Sc₃Pd₂Cu in P3̄m1, substitutional Hf impurity at the Sc site (HfSc) (next to 1 Cu and 7 Pd), substitution level 1/18 by v2-sregTM -> density of states within about 0.4 eV of the Fermi level 0.753 states/eV per atom
La₆AuAg₂(101̄0) surface in P3̄m1, 9.4 Å thick film by MS1 (remark: doubtful: it includes the strain energy of another functional's geometry) -> surface energy 0.78 J/m²
Ag₂CdSiTe₄ in I4̄2m by PBEsol (remark: doubtful: the gap is so narrow that the bands may be inverted) -> hole mass (harmonic mean over directions) 0.090 m_e
CmAs(001) surface in Fm3̄m, 8.7 Å thick film by r2SCAN -> surface energy 0.75 J/m²